Calculated properties

| compound | symmetry | system | method | calculated band gap [eV] |
|---|---|---|---|---|
| In2GeS | I-42d | - | HSE06 hybrid DFT | 0.68 |
| BiVO4 | P21/m | - | G0W0 with spin-orbit coupling | 3.62 |
| tetragonal KFeTe2 | I-42d, no. 122 | - | r2SCAN+rVV10 | 0.51 |
| monoclinic K4BN2Cl | Pm, no. 6 | no spin | r2SCAN meta-GGA | 1.96 |
| Cu2Zn2O3 | Cmc21 | - | r2SCAN meta-GGA | 0.73 |
| Ti2CN4 | P1 | - | r2SCAN+rVV10 | 0.00 |
| KSiB3 | R-3m | - | HSE06 hybrid DFT | 3.21 |
| rhombohedral Ru2O3 | R-3c, no. 167 | - | r2SCAN meta-GGA | 0.00 |
| orthorhombic ZnInMoO4 | Imma, no. 74 | - | r2SCAN+U | 0.88 |
| rhombohedral NaCuNi3O8 | R-3m, no. 166 | - | HSE06 hybrid DFT | 2.73 |
| PBr5 | P4/nmm | - | r2SCAN+rVV10 | 2.32 |
| orthorhombic TlInSiF6 | Cmme, no. 67 | - | HSE06 hybrid DFT | 3.00 |